Computed values

r2SCAN gives ullmannite-type PdSbTe a highest lattice vibrational frequency of 171 cm-1, an average phonon frequency ⟨ω⟩ of 120 cm-1, a θD (from mean phonon frequency) of 230 K, a width of the largest phonon bandgap of 0 cm-1, a zero-point vibrational energy of 22.3 meV atom⁻¹ and a constant-volume specific heat capacity at 298 K of 0.204 J/g·K.
r2SCAN+rVV10 gives Ba2CaIn2As4 in C2/m a highest lattice vibrational frequency of 246 cm-1, an ωLO,max at Γ of 246 cm-1, an average phonon frequency ⟨ω⟩ of 122 cm-1, a θD (from mean phonon frequency) of 233 K, a width of the largest phonon bandgap of 10 cm-1 and a zero-point vibrational energy of 22.6 meV atom⁻¹.
r2SCAN gives O3PbZr in Pbam a highest lattice vibrational frequency of 777 cm-1, an average phonon frequency ⟨ω⟩ of 273 cm-1, a θD (from mean phonon frequency) of 525 K, a width of the largest phonon bandgap of 69 cm-1, a zero-point vibrational energy of 50.9 meV atom⁻¹ and a constant-volume specific heat capacity at 298 K of 0.302 J/g·K.
r2SCAN gives CrO5Se in P-1 a highest lattice vibrational frequency of 952 cm-1, an ωLO,max at Γ of 935 cm-1, an average phonon frequency ⟨ω⟩ of 415 cm-1, a θD (from mean phonon frequency) of 796 K, a width of the largest phonon bandgap of 94 cm-1 and a zero-point vibrational energy of 77.2 meV atom⁻¹.
r2SCAN predicts that SrCa3O4 in Pm-3m has a highest lattice vibrational frequency of 545 cm-1, an ωLO,max at Γ of 545 cm-1, an average phonon frequency ⟨ω⟩ of 267 cm-1, a θD (from mean phonon frequency) of 513 K, a width of the largest phonon bandgap of 64 cm-1 and a zero-point vibrational energy of 49.7 meV atom⁻¹.
r2SCAN predicts that antiperovskite Ca3GeN has a highest lattice vibrational frequency of 424 cm-1, an average phonon frequency ⟨ω⟩ of 198 cm-1, a θD (from mean phonon frequency) of 379 K, a width of the largest phonon bandgap of 0 cm-1, a zero-point vibrational energy of 36.7 meV atom⁻¹ and a constant-volume specific heat capacity at 298 K of 0.549 J/g·K.
r2SCAN predicts that Ag2O7W2 in P-1 has a highest lattice vibrational frequency of 1002 cm-1, an ωLO,max at Γ of 1001 cm-1, an average phonon frequency ⟨ω⟩ of 342 cm-1, a θD (from mean phonon frequency) of 655 K, a width of the largest phonon bandgap of 49 cm-1 and a zero-point vibrational energy of 63.5 meV atom⁻¹.
r2SCAN+rVV10 gives GaSb3SnZn in Imm2 (remark: may be too low, without LO-TO splitting) a highest lattice vibrational frequency of 216 cm-1.
r2SCAN+U gives Ba2FeO5Y in P21/c a highest lattice vibrational frequency of 710 cm-1, an average phonon frequency ⟨ω⟩ of 269 cm-1, a θD (from mean phonon frequency) of 516 K, a width of the largest phonon bandgap of 75 cm-1, a zero-point vibrational energy of 50.0 meV atom⁻¹ and a constant-volume specific heat capacity at 298 K of 0.379 J/g·K.
r2SCAN+rVV10 gives F12MgSb2 in P-1 a highest lattice vibrational frequency of 729 cm-1, an ωLO,max at Γ of 729 cm-1, an average phonon frequency ⟨ω⟩ of 321 cm-1, a θD (from mean phonon frequency) of 616 K, a width of the largest phonon bandgap of 84 cm-1 and a zero-point vibrational energy of 59.7 meV atom⁻¹.
r2SCAN predicts that O7Ta2Zn2 in C2/c (remark: has imaginary modes) has a highest lattice vibrational frequency of 968 cm-1 and an ωLO,max at Γ of 968 cm-1.
r2SCAN gives CMgN2 in R-3m a highest lattice vibrational frequency of 2286 cm-1, an ωLO,max at Γ of 2284 cm-1, an average phonon frequency ⟨ω⟩ of 598 cm-1, a θD (from mean phonon frequency) of 1146 K, a width of the largest phonon bandgap of 706 cm-1 and a zero-point vibrational energy of 111.1 meV atom⁻¹.
r2SCAN+U+rVV10 predicts that K4MnBr6 in R-3c has a highest lattice vibrational frequency of 192 cm-1, an ωLO,max at Γ of 192 cm-1, an average phonon frequency ⟨ω⟩ of 100 cm-1, a θD (from mean phonon frequency) of 192 K, a width of the largest phonon bandgap of 0 cm-1 and a zero-point vibrational energy of 18.6 meV atom⁻¹.
r2SCAN gives rocksalt MgSe a highest lattice vibrational frequency of 333 cm-1, an ωLO,max at Γ of 314 cm-1, an average phonon frequency ⟨ω⟩ of 167 cm-1, a θD (from mean phonon frequency) of 320 K, a width of the largest phonon bandgap of 0 cm-1 and a zero-point vibrational energy of 31.0 meV atom⁻¹.
r2SCAN+rVV10 gives CaCuMnTe3 in P21/m a highest lattice vibrational frequency of 194 cm-1, an average phonon frequency ⟨ω⟩ of 114 cm-1, a θD (from mean phonon frequency) of 218 K, a width of the largest phonon bandgap of 0 cm-1, a zero-point vibrational energy of 21.2 meV atom⁻¹ and a constant-volume specific heat capacity at 298 K of 0.269 J/g·K.
r2SCAN gives BiLa3O7 in Cmcm a highest lattice vibrational frequency of 680 cm-1, an average phonon frequency ⟨ω⟩ of 276 cm-1, a θD (from mean phonon frequency) of 529 K, a width of the largest phonon bandgap of 0 cm-1, a zero-point vibrational energy of 51.2 meV atom⁻¹ and a constant-volume specific heat capacity at 298 K of 0.312 J/g·K.
r2SCAN predicts that wurtz-stannite Ag2CdGeS4 has a highest lattice vibrational frequency of 403 cm-1, an ωLO,max at Γ of 402 cm-1, an average phonon frequency ⟨ω⟩ of 180 cm-1, a θD (from mean phonon frequency) of 346 K, a width of the largest phonon bandgap of 69 cm-1 and a zero-point vibrational energy of 33.5 meV atom⁻¹.
r2SCAN gives ordered W0.5Mo0.5 in Fd-3m a highest lattice vibrational frequency of 257 cm-1, an average phonon frequency ⟨ω⟩ of 182 cm-1, a θD (from mean phonon frequency) of 349 K, a width of the largest phonon bandgap of 0 cm-1, a zero-point vibrational energy of 33.9 meV atom⁻¹ and a constant-volume specific heat capacity at 298 K of 0.167 J/g·K.
r2SCAN+rVV10 gives As2Bi4S3 in P-3m1 (remark: has imaginary modes) a highest lattice vibrational frequency of 245 cm-1.
Measurements on OZn (P63mc) find a Debye temperature of 415 K. Measurements on OZn (wurtzite, P63mc) find a zone-centre LO phonon of 72 meV. r2SCAN gives B1 OZn a highest lattice vibrational frequency of 544 cm-1, an ωLO,max at Γ of 544 cm-1, an average phonon frequency ⟨ω⟩ of 269 cm-1, a θD (from mean phonon frequency) of 517 K, a width of the largest phonon bandgap of 0 cm-1 and a zero-point vibrational energy of 50.1 meV atom⁻¹.
r2SCAN predicts that Sr3Ir4Ga4 in I-43m has a highest lattice vibrational frequency of 268 cm-1, an average phonon frequency ⟨ω⟩ of 133 cm-1, a θD (from mean phonon frequency) of 255 K, a width of the largest phonon bandgap of 64 cm-1, a zero-point vibrational energy of 24.7 meV atom⁻¹ and a constant-volume specific heat capacity at 298 K of 0.201 J/g·K.
r2SCAN predicts that CeMgNi4 in F-43m (remark: may be too low, without LO-TO splitting) has a highest lattice vibrational frequency of 308 cm-1.
r2SCAN predicts that thoreaulite (O6SnTa2) has a highest lattice vibrational frequency of 930 cm-1, an ωLO,max at Γ of 922 cm-1, an average phonon frequency ⟨ω⟩ of 346 cm-1, a θD (from mean phonon frequency) of 665 K, a width of the largest phonon bandgap of 9 cm-1 and a zero-point vibrational energy of 64.4 meV atom⁻¹.
r2SCAN predicts that Ag2La2O2SSe in P4mm has a highest lattice vibrational frequency of 532 cm-1, an ωLO,max at Γ of 531 cm-1, an average phonon frequency ⟨ω⟩ of 183 cm-1, a θD (from mean phonon frequency) of 351 K, a width of the largest phonon bandgap of 15 cm-1 and a zero-point vibrational energy of 34.0 meV atom⁻¹.